Calculations on the (100) face of MnYSi in #129 (t_film = 7.7 Å) with DFT-PBEsol yield a net magnetic moment of 0.59 μB per atom.

Calculations on arsenic incorporated on the tellurium sublattice (site 2 of 4) in GaInSeTe in #156 (with 8.33% arsenic) with PBE+D3(BJ) (remark: doubtful: the moment doesn't fit the electron count, so bands are partly filled on this k-mesh) yield a net spin moment of the cell of 0.557 μB and a largest spin moment on one atom of 0.050 μB.

With SevenNet-l3i5 (machine-learned potential), we obtain for neutral fluorine at an interstitial site in Al2GaInO6 in #1 (30-atom supercell, elemental reference states) a formation energy of -0.41 eV.

Calculations on CdI2-type PdTe2 with DFT-PBEsol yield a lattice constant a of 4.040 Å, a lattice constant c of 5.064 Å, a density of 8.389 g/cm³, a mean distance to the nearest neighbour of 2.697 Å and a shortest distance between two atoms of 2.697 Å. Experiment gives PdTe2 (P-3m1) a = 4.035, c = 5.129 Å (Cd(OH)2 (C6) type, single crystal, X-ray diffraction) and a density of 8.33 g/cm³ (Cd(OH)2 (C6) type, single crystal, pycnometry).

Calculations on the (110) face of LiPN2 in #122 (t_film = 8.1 Å) with DFT-PBE yield a surface energy of 1.84 J/m².

With DFT-PBEsol, we obtain for the (0001) face of corundum-type In2O3 (t_film = 12.1 Å) an ionization potential of 6.40 eV. In the lab, In2O3 (Ia-3) shows an ionisation energy of 8.15 eV.

Calculations on S substituting for Se (next to 3 Mo) in WMoSe2Te2 in P3m1 (1 in 8) with DFT-r2SCAN (remark: doubtful: it includes the strain energy of another functional's geometry) yield a substitution energy of -0.27 eV.

With DFT-PBEsol, we obtain for HfNbC2 in R-3m a density of states within about 0.4 eV of the Fermi level of 0.300 states/eV per atom.

With DFT (LDA), we obtain for a sheet of HfZrS4 in C2/m (4 layers) an electron affinity of 5.64 eV.

With r2SCAN+D3(BJ), we obtain for neutral hydrogen at an interstitial site in WTaSe4 in #164 (calculated in a cell of 36 atoms) a density of states within about 0.4 eV of the Fermi level of 0.406 states/eV per atom.

Calculations on In3Sb2P in #119 with PBE+D3(BJ) yield a volume of 31.7 Å³ per atom.

With DFT-r2SCAN, we obtain for the (10-10) surface of HfZrN2 in R-3m (4.6 Å film) (remark: doubtful: it includes the strain energy of another functional's geometry) a surface energy of 2.65 J/m².